DFT results

According to rev-vdW-DF2//PBE0-D3(BJ), the gas-phase reaction Al(CH3CH(CH2)CH3)2(CH2CHCH2) → Al(CH3CH(CH2)CH3)(CH2CHCH2)(CH3CHCH2) + CH3 (remark: not checked against measurements) has an enthalpy of reaction at 298 K of 309.5 kJ/mol.
At the RPBE level, γ-CuBe (remark: not checked against measurements) shows an electron-phonon coupling constant λ of 0.341, a transport electron-phonon coupling constant λ_tr of 0.374 and an ω_log of 27.4 meV.
At the r2SCAN-D4/SMD//B3LYP-D4 with 12 explicit outer waters level, the aqueous equilibrium [Fe(H2O)6]²⁺ + C6H5O7³⁻ ⇌ [Fe(C6H5O7)(H2O)3]⁻ + 3 H2O (ligand, in any protonation state: citrate) (remark: the same calculation in ωB97M-V/SMD missed its lab check; the method's mean absolute error on like measurements is 1.9 log units) shows a log10 of the stability constant at 25 °C of 13.1.
According to PBEsol on r2SCAN geometries, the intrinsic stacking fault on (111) in GaSb (F-43m) (under 2% tensile biaxial strain in the plane) has an electron potential-energy step across the fault, towards the cation face of -0.008 eV.
At the rev-vdW-DF2//r2SCAN+rVV10 level, the reaction BCl3(g) + H* → BCl2* + HCl(g) (exchange with a surface group; the two bonds swap partners) at a surface Si atom that is rebonded to a step on hydrogen-passivated silicon (001) 2×1 surface having SB steps with rebonded edge atoms (A = 4.73 nm² per surface cell) (remark: not checked against measurements) shows an E_a from the adsorbed state of 1.31 eV, an apparent barrier referenced to separated reactants of 1.02 eV, an E_b,rev referenced to the adsorbed products of 0.62 eV and a max(E_j − E_i) over all states i and later states j of the reaction path, including the desorbed state of 1.31 eV.
According to r2SCAN+rVV10, the reaction Hf(NMe2)4 → HfC8H24N4(H)* (in which the surface's O-H bond parts, with what it took from the surface in brackets; Hf(NMe2)4 = tetrakis(dimethylamido)hafnium) at a full inhibitor layer of (dimethylamino)trimethylsilane (bound by SiMe3(NMe2) + H* → SiC3H9* + C2H7N; 2.5 per nm²) on amorphous HfO2 surface bearing 6.7 OH groups per nm² (A = 1.19 nm² per cell) (remark: not checked against measurements; one patch of a glass that a learned potential made) has a transition-state energy referenced to the reactants at infinite separation of -0.57 eV, an activation barrier relative to the adsorbed state of 0.37 eV and a ΔE_TS, inhibited minus uninhibited surface, each at its best site of 1.88 eV.
According to r2SCAN meta-GGA, Ge on Si's site next to a vacancy of N in beta-Si3N4 (P63/m) (on the N site with 3 Si neighbours at a mean 1.74 Å, net spin 0 μB at charge -1 and 1 μB at charge -2, in a metastable form at charge -1) (remark: this method missed its lab check) has a (−1/−2) charge transition level above the VBM of 3.99 eV and a (−1/−2) charge transition level below the CBM of 1.00 eV.
At the ωB97M-V/SMD//B3LYP-D4 level, Ge–Si bond cleavage in GeH2(SiH3)-SiH3 (a cluster model of SiGe) by OH⁻ in aqueous solution (1 M etchant, +3 explicit H2O, direct reaction, no adduct formed) (remark: this method missed its lab check; ωB97M-V's barriers for Ge and SiGe are far above those from measured etch rates) shows a gas-phase electronic energy component of the Gibbs free energy of activation at 25 °C of 11.6 kJ/mol, an implicit solvation term in ΔG‡ (25 °C) of 61.9 kJ/mol, a vibrational zero-point term in the activation Gibbs energy at T = 25 °C of -3.7 kJ/mol, a ΔH_therm contribution to ΔG‡(25 °C) of -0.6 kJ/mol and an entropic contribution (−TΔS‡) to the Gibbs free energy of activation at 25 °C of 51.7 kJ/mol.